compound	space group	case	theory	remark	result
ordered Ta₁.₅Nb₁.₅Sn	No. 99	-	r2SCAN	-	total magnetic moment per atom 0.00 μB per atom
Ca₃₃Mn₄SnO₃₈	No. 146	-	r2SCAN+U	the magnetic order is undecided	maximum magnetic moment on an individual atom 4.37 μ_B; magnetisation μ0M 0.00 T; energetic preference for ferromagnetism over the lowest-lying alternative ordering 0.0 meV per magnetic atom
NbMo₂Si₆	No. 21	-	r2SCAN	-	ΔHf -0.46 eV/atom
CaY₇Ag₂GeSi₆As₃	No. 8	-	r2SCAN	-	mass density 5.01 g/cc; ΔE vs. competing phases 53 meV atom⁻¹; energy of cohesion 4.83 eV/atom; electronic DOS g(EF) 0.29 per eV per atom
ordered Mg₀.₈Zn₀.₂O(31-2)	No. 12	-	r2SCAN	-	surface formation energy 1.03 J m-2
Tl₂VO₄(AsO₄)	No. 119	-	r2SCAN+rVV10	-	mass density 7.13 g/cc; ΔE vs. competing phases 66 meV atom⁻¹; energy of cohesion 4.42 eV/atom
Pt₂W₃O₁₂	No. 35	-	r2SCAN	-	mass density 9.20 g/cc; ΔE vs. competing phases 216 meV atom⁻¹; energy of cohesion 5.67 eV/atom
PtZnGe	No. 216	-	r2SCAN+rVV10	-	mass density 10.80 g/cc; ΔE vs. competing phases 46 meV atom⁻¹; energy of cohesion 4.33 eV/atom; electronic DOS g(EF) 0.38 per eV per atom
BaGe	No. 63	-	r2SCAN+rVV10	-	shear modulus 20 GPa; elastic modulus 50 GPa
La₂₃MoO₂₆(O₂)₁₁	No. 6	-	HSE06	-	calculated E_gap 1.92 eV
SiTe₂	No. 217	-	r2SCAN	-	cell volume per atom 87.2 A^3/atom
Nb2N3	Pnma	(100) surface, slab: large	the study of adsorption in BEEF-vdW (on RPBE's structures)	-	BEEF-vdW ensemble spread of the O* binding energy 0.24 eV
Cs₂LiAlAs₂(001)	No. 115	-	r2SCAN+rVV10	-	valence band maximum below the vacuum level 1.15 eV
Ta₃C₂(10-14)	No. 160	-	r2SCAN	-	surface formation energy 2.73 J m-2
PdIn₇V₇O₂₈(SO₄)	No. 1	-	r2SCANh	-	mass density 4.68 g/cc; ΔE vs. competing phases 32 meV atom⁻¹
NaTa₄Sb₂	No. 139	-	r2SCAN+rVV10	-	total magnetic moment per atom 0.00 μB per atom
Sr₂₉Ac₂O₃₂	No. 12	-	r2SCAN	-	cell volume per atom 17.6 A^3/atom
BiMg2GaO6	R3	ion: Cu, by: interstitial, directions: 1	a learned potential (on structures that it relaxed and DFT didn't)	-	lowest barrier to long-range interstitial Cu migration from a machine-learned interatomic potential 1.20 eV
ThGeS₄	No. 88	-	r2SCAN+rVV10	-	total magnetic moment per atom 0.00 μB per atom
TaOI₂	No. 59	-	HSE06	-	calculated minimum vertical gap between the valence and conduction bands 1.91 eV; mass density 6.25 g/cc
MnPd₂Zn	No. 139	-	r2SCAN	-	shear modulus 62 GPa; elastic modulus 164 GPa
W19S36	R3	-	r2SCAN+rVV10	-	shear modulus 39 GPa; elastic modulus 96 GPa
RbGa₃O₅	No. 19	-	r2SCAN	-	compression modulus 95 GPa
La3BeN3	P4/mmm	-	r2SCAN	-	compression modulus 116 GPa